DFT results

- In3Te2Se (C2/m, monoclinic): the study of doping limits (r2SCAN+rVV10, against HSE06's band edges) p-type dopability limit above the valence band edge -0.22 eV